DFT results

Sb3AlN2As2 [P3m1] by B3LYP -> calculated band-gap energy 1.01 eV
K3Ag2AuAs2 [C2/m], under biaxial strain of +2.4% in the (001) plane by r2SCAN meta-GGA -> calculated band-gap energy 1.33 eV
Nb2NiAl3 [P63/mmc], under biaxial strain of -2.4% in the (10-10) plane by MVS -> calculated band-gap energy 0.00 eV
Au8Ag [I4/mmm], uniaxial strain ∥ [110]: +1% by HSE06 hybrid DFT -> calculated band-gap energy 0.00 eV
FeNb2S6 [Cm], Cm-ordered, unlike-pair fraction 67% by DFT-LDA -> calculated band-gap energy 1.06 eV
TaVGe [P-62m] by DFT (PBEsol) -> calculated band-gap energy 0.00 eV
Rb4In4As3P [P1], on the lattice of K4In4As3P by RS-DDH -> calculated band-gap energy 1.14 eV
VCrCl4I2 [C2/m] by r²SCAN+rVV10 (remark: not the ground state) -> calculated band-gap energy 0.59 eV
C16H12N8S2 [P-1] by SCAN0 -> calculated band-gap energy 3.74 eV
Hg5ZnSTe5 [P3m1] by PBE0 -> calculated band-gap energy 0.56 eV
Br3F [Cmc21], pressurized to 6 GPa by DFT-LDA -> calculated band-gap energy 0.95 eV
TaMoCr2C2 [Pm] by DFT-LDA -> calculated band-gap energy 0.00 eV
BaAu2Ge [P63/mmc] by HSE06 hybrid DFT -> calculated band-gap energy 0.00 eV
Cu2InSn [Amm2] by MS1 -> calculated band-gap energy 0.00 eV
thortveitite-type indium disilicate by r2SCAN meta-GGA -> calculated band-gap energy 3.60 eV
Mo2V2FeCoGa2 [P-4m2] by r2SCAN meta-GGA -> calculated band-gap energy 0.00 eV
HfNb3O8 [R-3m], +2% biaxial strain in the (0001) plane by DFT-LDA -> calculated band-gap energy 0.00 eV
BaFeMnP2 [I-4m2] by HSE06 hybrid DFT -> calculated band-gap energy 0.00 eV
C18H16N2O4 [P-1], pressurized to 4.5 GPa by HSE06+D3(BJ) -> calculated band-gap energy 3.14 eV
Fe2WCSn [P4/mmm] by HISS -> calculated band-gap energy 0.00 eV
ordered Zn0.25Hg0.75S0.5Se0.5 [Fmm2] by DFT (PBEsol) -> calculated band-gap energy 0.00 eV
KInP2S7 [C2], pressurized to 2 GPa by HSE06 hybrid DFT -> calculated band-gap energy 3.19 eV
InS (indium monosulfide) [Pnnm], +1.5% strain along the [001] axis, no transverse cell relaxation by HSE06 hybrid DFT (remark: doubtful: a control may not isolate what it is meant to, or may not be quite as described) -> calculated band-gap energy 2.64 eV [measured: unstrained InS (orthorhombic, Pnnm): band gap 2.07 eV (4.2 K)]
Sr2ScAuO6 [Fm-3m] by DD-r²SCANH -> calculated band-gap energy 3.38 eV